compound, symmetry, case, method, remark, result
"H atom transfer from adsorbed CH₄ to the Si-terminated C54-TiSi₂(111) surface, leaving CH₃*", -, -, optB88-vdW//rev-vdW-DF2, not checked against measurements, "reaction energy E_rxn, non-interacting separate adsorbates 0.22 eV"
V on Ti's site in amorphous TiN, -, mean over sites, PBEsol on r2SCAN geometries, not checked against measurements; a learned potential made the glass; sites were chosen for an easy hop of the host's atom, "attractive interaction energy with a neighbouring Ti vacancy (negative if repulsive) 0.01 eV; energy barrier for hopping into an adjacent Ti vacancy 1.52 eV; vacancy-mechanism activation energy referenced to Ti self-diffusion, ΔEm − Eb with Eb positive for attraction 0.09 eV"
HfO₂/Ge(001) heterostructure, -, "interface 2, the lower (001) face of Ge against HfO2", DFT-r2SCAN, one small model of the interface; the same calculation in HSE06 missed its lab check, "ΔEv (Ge VBM − a-HfO₂ VBM) 1.25 eV; CB offset for electrons in germanium at the barrier of amorphous HfO₂, EC(a-HfO₂) − EC(Ge) 2.93 eV"
(100) facet of AgCl, -, "reaction Ag* + Cl* + CH4(g) → Ag vacancy + Ag(CH3)(g) + HCl(g) at a top Ag atom (originally bonded to 4 Cl), cell area 1.81 nm²", rev-vdW-DF2//r2SCAN+rVV10, "r2SCAN+rVV10 missed its lab check on which materials etch; the whole slab distorted, so it may not be the real surface", energy of the overall reaction per atom removed 3.66 eV
4H-SiC, #186, "defect pair of the Si vacancy and F incorporated on the C sublattice, Si at the h site, C at the k site, total moment 2 μB for q = +1 and 1 μB for q = 0, metastable geometry for q = 0", HISS, this method missed its lab check, transition level ε(+/0) measured from the VBM 2.07 eV; transition level ε(+/0) measured down from the CBM 1.61 eV
gaseous Al(EtCp)Me2⁻, -, "doublet, rearranged, anion of: (ethylcyclopentadienyl)dimethylaluminium", ωB97X-D3(BJ), the ion is at best metastable, charge on the Al atom from Hirshfeld population analysis (HPA) 0.16 e; Hirshfeld spin density on Al 0.72
a-Si₃N₄ surface at coverages of 4.3 nm⁻² for NH₂ and 4.3 nm⁻² for NH, -, "C atom (in C6O6W; bonded to O and W, and to N of the surface) of reacted W(CO)6 (inserted into a surface Si-N bond), areal coverage of 0.86 per square nanometer", r2SCAN ΔSCF on r2SCAN+rVV10 geometries, "its lab check passed, but had no case like this; one small patch, and a learned potential made the glass; the surface is metastable, as it has a lower form; other products may be lower; less sure, as electrons probably drifted into a level that the hole pulls down", C 1s core-electron binding energy (CEBE) from the adsorbate-free substrate's vacuum level on a scale anchored to one measured line 290.42 eV
Al3Li, Pm-3m, "randomly placed Al vacancies, 5.8 per 100 lattice sites, or 8% of the Al sites, atoms at rest, averaged over directions", PBEsol + Kubo-Greenwood, not checked against measurements, electrical resistivity in the T → 0 limit 26.5 uOhm cm; ratio of residual resistivity ρ0 to defect content 4.6 μΩ cm per % of sites